Computed values

With RPBE//rev-vdW-DF2, we obtain for N₂O adsorbed on Ru(0001) precovered with trimethylenemethane at 2.9 per nm² (1.02 nm² cell, tmm: trimethylenemethane) (remark: the same calculation in rev-vdW-DF2 missed its lab check on clean surfaces; an adsorbed state may be short-lived) a ΔE_ads relative to the clean surface (positive = weaker adsorption) of 0.69 eV.